DFT results

Task: estimate the LDA result for Ti10VSb5 (space group C2).
Answer: density of states N(E) averaged over approximately EF ± 0.4 eV 1.064 states/eV per atom

Q: What does r²SCAN+D3(BJ) give for a neutral native S interstitial (S_i) in In2Ga2S3Se3 (space group Cm) (30-atom simulation cell)?
A: The maximum atomic displacement in the host lattice is 0.710 Å.

Task: estimate the r2SCAN result for ordered HgSe0.5Te0.5 (space group I-42d).
Answer: lattice parameter a 6.387 Å, unit cell dimension c 12.76 Å, D_calc 7.757 g/cm^3, ⟨dNN⟩ 2.732 Å and min. internuclear distance 2.697 Å

Task: estimate the SCAN+rVV10 result for a neutral Ag-site vacancy (VAg) (8-fold site) in intermetallic SrAg3Al2 (space group Cmcm) (24-atom simulation cell, with respect to the elemental phases) (remark: doubtful: it includes the strain energy of another functional's geometry).
Answer: defect formation energy 1.17 eV

Q: What does r2SCAN give for Na substituting for Sr (NaSr) in SrIrGe2 (strontium iridium germanide) (space group C2/c) (substitution level 1/8)?
A: The density of states N(E) averaged over approximately EF ± 0.4 eV is 0.438 states/eV per atom.

Task: estimate the mBEEF result for NiTe (nickel telluride) (space group I4/m).
Answer: density of states N(E) averaged over approximately EF ± 0.2 eV 0.623 states/eV per atom

Task: estimate the MS-PBEl result for Sn4RuP4 (tin ruthenium phosphide) (space group P1) (remark: doubtful).
Answer: hole effective mass (harmonic mean over directions) 0.857 m_0

Task: estimate the rev-vdW-DF2 result for a neutral C-site vacancy (VC) in Nb2CP MAX phase (32-atom simulation cell, with respect to the elemental phases) (remark: doubtful: it includes the strain energy of another functional's geometry).
Answer: defect formation energy 1.47 eV

Task: estimate the HSE06 result for a neutral native Au interstitial (Au_i) in intermetallic InAu2Bi (space group Pm) (24-atom simulation cell).
Answer: density of states N(E) averaged over approximately EF ± 0.4 eV 0.322 states/eV per atom

Task: estimate the LDA result for a (110)-oriented surface of Cs3IrH6 (cesium iridium hydride) (space group Fm-3m) (6.3 Å thick film).
Answer: ionization potential 3.02 eV

Task: estimate the PBEsol result for Na2PdH4 (sodium palladium hydride) (space group I4/mmm).
Answer: computed widest band gap in the vicinity of the Fermi level 2.156 eV and computed energy separation between the highest filled and lowest empty states 2.156 eV

Task: estimate the HSEsol+SOC result for NiGe (space group P4/nmm).
Answer: computed electronic band gap 0.00 eV

Task: estimate the HISS result for the (11-20) surface of Mg2PbS3 (space group P-3m1) (5.7 Å film).
Answer: electron affinity (EA) 3.97 eV

Q: What does r2SCAN give for NbVW2O10 (niobium vanadium tungsten oxide) (space group C2)?
A: The mean atomic volume is 12.0 Å^3/atom.

Task: estimate the HSE06 result for a neutral P antisite on the In site (PIn) (site 2 of 2) in In4Ga2P3Sb3 (space group C2) (24-atom simulation cell, with respect to the elemental phases) (remark: doubtful: it includes the strain energy of another functional's geometry).
Answer: defect formation energy 2.42 eV

Task: estimate the r2SCAN result for a neutral Cd-site vacancy (VCd) (site 1 of 4) in Mg2Cd4Se3Te3 (space group Cm) (36-atom simulation cell).
Answer: mean outward displacement of first-shell atoms from the defect site -0.114 Å and maximum atomic displacement in the host lattice 0.289 Å

Task: estimate the PBEsol result for Bi substituting for Si (BiSi) (9-fold site) in hexagonal ScRuSi (substitution level 1/9).
Answer: substitution energy 1.87 eV

Q: What does LDA give for Pd substituting for Au (PdAu) in intermetallic Y3Au2Al3 (space group P31m) (substitution level 1/6)?
A: The density of states N(E) averaged over approximately EF ± 0.4 eV is 0.653 states/eV per atom.

Q: What does HISS give for an intermetallic Sc3Zr(11-20) slab (space group P-6m2) (8.1 Å thick film)?
A: The workfunction is 3.26 eV.

Task: estimate the PBEsol result for a (001) thin film of intermetallic TiPt4 (about 14 Å thick, orientation given in the ordered crystal's axes, with gold in place of the outermost platinum).
Answer: ⟨dNN⟩ 2.673 Å, thickness excluding van der Waals radii 12.67 Å and substituent–host NN distance in the slab 2.781 Å

Task: estimate the PET-OMat-S+D3(BJ) (machine-learned potential) result for Mg2Cd2Zn4Te3Se5 (space group Pm).
Answer: heat of formation -0.61 eV atom⁻¹

Task: estimate the HSE06 result for an intermetallic Ag9Cu(110) slab (space group C2/m) (11.2 Å thick film).
Answer: computed electronic band gap 0.00 eV

Q: What does MACE-MPA-0 (machine-learned potential) give for La6C2BiSb (space group Fm-3m)?
A: The polycrystalline transverse sound velocity is 1.823 km s⁻¹ and the elastic-constant Debye temperature TD is 201.5 K.

Q: What does GW (G0W0 from r²SCAN) give for Ca substituting for Sr (CaSr) in SrH2O2 (space group Pnma) (substitution level 1/8)?
A: The computed widest band gap in the vicinity of the Fermi level is 6.694 eV and the computed energy separation between the highest filled and lowest empty states is 6.694 eV.

Task: estimate the r²SCAN+D3(BJ) result for a neutral Y-site vacancy (VY) (next to 3 As and 3 Bi) in Y6As2SbBi3 (space group P-1) (36-atom simulation cell, with respect to the elemental phases).
Answer: defect formation energy 5.09 eV

Q: What does LDA give for Cl substituting for F in ScF3 (space group Pm-3m) (1 in 24)?
A: The computed widest band gap in the vicinity of the Fermi level is 4.583 eV and the computed energy separation between the highest filled and lowest empty states is 4.583 eV.

Task: estimate the PBEsol result for MgIrP (magnesium iridium phosphide) (space group Pnma).
Answer: B0 158 GPa

Task: estimate the PBEsol result for Co3Ni2ZnSi9 (space group C2) (middle pair).
Answer: density of states N(E) averaged over approximately EF ± 0.4 eV 0.339 states/eV per atom

Task: estimate the r2SCAN result for Cd substituting for Pd (CdPd) (site 2 of 5) in intermetallic ScNbPd14 (space group P4/mmm) (substitution level 1/28).
Answer: lattice parameter a 5.586 Å, unit cell dimension c 7.857 Å, mean dopant–neighbour distance over the 12 closest atoms 2.815 Å and atomic volume change ΔΩ/Ω0 0.678 %

Q: What does PET-MAD-S 1.6 (machine-learned potential) give for intermetallic ScTi2Zn6 (space group P6/mmm)?
A: The c44 is 45.14 GPa, the Hill-averaged Poisson ratio is 0.253, the polycrystalline longitudinal sound velocity is 4.994 km s⁻¹, the polycrystalline transverse sound velocity is 2.872 km s⁻¹ and the elastic-constant Debye temperature TD is 380.7 K.

Task: estimate the r2SCAN result for HoB12 (holmium boride) (space group Fm-3m).
Answer: heat of formation -0.28 eV atom⁻¹

Q: What does vdW-DF give for the (010) surface of SrZn2Al5 (space group Immm) (14.6 Å film)?
A: The workfunction is 3.65 eV.